HfZrGe2O8 (No. 119), -3% equibiaxial strain in (001); PBE0@PBE; calculated minimum direct energy gap: 6.996 eV